Computed values

tetragonal TaMo (P4/nmm, #129), (100) slab, 4.8 Å slab
functional: HSE06
vacuum work function: 3.71 eV

monoclinic PbGaF5 (C2/c, #15)
functional: LDA
m_e*: 0.56 mₑ

cubic NaReF6 (Fm-3m, #225)
functional: LDA
net magnetic moment μ: 0.25 μB per atom

monoclinic Ga4Al2In2TeSe3S4 (Cm, #8)
functional: rev-vdW-DF2
m_e*: 0.14 mₑ

monoclinic MoAs2 (C2/m, #12), (010) slab, 8.2 Å slab
functional: LDA
near-Fermi-level density of states (DOS, window half-width ≈ 0.2 eV): 0.606 states/eV per atom

FeAl (Pm-3m), Ru substituting for Al, 1 in 16
functional: LDA
remark: doubtful
net spin magnetic moment per cell: 9.28 μB

WRh3 (C2/m)
functional: HSE06
near-Fermi-level density of states (DOS, window half-width ≈ 0.4 eV): 0.483 states/eV per atom

monoclinic Mg5Pd6Sn (P2/m, #10), (001) slab, 19.9 Å slab
functional: vdW-DF3-opt1
remark: doubtful: it includes the strain energy of another functional's geometry
surface energy γ: 1.35 J m-2

Mg2Cd3S5 (I-4m2), (100) surface, 8.2 Å film
functional: r2SCAN
EA: 3.78 eV

MoNiCu (P-6m2), neutral Ni vacancy, 36-atom cell
functional: LDA
near-Fermi-level density of states (DOS, window half-width ≈ 0.4 eV): 0.502 states/eV per atom

monoclinic PbCdSn2SeS3 (Cm, #8)
functional: LDA
mean atomic volume: 23.6 A^3/atom

BaCaLa2Rh (P2/m), Sr substituting for Ca, 1 in 6
functional: r²SCAN+D3(BJ)-ATM
substitution energy: 0.22 eV

MgZn5S5Te (P3m1), neutral Zn vacancy (site 2 of 5), 48-atom cell, from the pure elements
functional: HSE06
remark: doubtful: it includes the strain energy of another functional's geometry
E_f: 3.84 eV

monoclinic Au8InSn2 (C2/m, #12), (100) slab, 22.1 Å slab
functional: vdW-DF3-opt1
near-Fermi-level density of states (DOS, window half-width ≈ 0.2 eV): 0.358 states/eV per atom

Zr2Rh2In (P4/mbm), (100) surface, 11.2 Å film
functional: MGGAC
near-Fermi-level density of states (DOS, window half-width ≈ 0.2 eV): 0.518 states/eV per atom

orthorhombic Pt2PdAl (Fmmm, #69), Ga at the Al position (GaAl), sublattice concentration 1/8
functional: r2SCAN
substitution energy: 0.88 eV

triclinic Tl5In3Zr2Te8 (P1, #1)
functional: SCAN0
computed bandgap energy: 1.34 eV

tetragonal YRhAu2 (P4/mmm, #123), neutral Rh-on-Au antisite (RhAu), 32-atom simulation cell, with respect to the elemental phases
functional: PET-MAD-S 1.6 (machine-learned potential)
E_f: 0.07 eV

hexagonal Ti4GaC2S (P-6m2, #187)
functional: r2SCAN
a: 3.136 Å
lattice parameter c: 12.26 Å

trigonal InMnVF6 (P312, #149), neutral O interstitial defect (O_{i}), 27 atoms/cell
functional: PBEsol
computed gap between the highest occupied and lowest unoccupied levels: 0.000 eV

monoclinic In5Ga3Te2Se4S2 (Pm, #6)
functional: r²SCAN+D3(BJ)
m_e*: 0.15 mₑ

Bi2Sb2STe5, neutral Bi vacancy (next to 2 S and 4 Te) in a sheet, 20-atom cell
functional: PBEsol
remark: doubtful: the cell, or its vacuum, may be too small for this result
computed largest energy gap near the Fermi level: 0.818 eV
computed gap between the highest occupied and lowest unoccupied levels: 0.000 eV

trigonal Hf2ZrS4Se2 (P3m1, #156), I at the Se position (ISe) (next to 3 Hf), sublattice concentration 1/8
functional: r²SCAN+rVV10
remark: doubtful
net spin magnetic moment per cell: 0.264 μB
maximum local spin moment: 0.031 μB

trigonal CoAg (P-3m1, #164), Pd at the Ag position (PdAg), sublattice concentration 1/18
functional: r2SCAN
remark: doubtful: the cells may differ in a second way, such as a distortion that only some of them made, so their differences needn't come from the stated change
near-Fermi-level density of states (DOS, window half-width ≈ 0.4 eV): 0.618 states/eV per atom
spin polarization around the Fermi energy: -58.27 %
net spin magnetic moment per cell: 33.95 μB
maximum local spin moment: 2.065 μB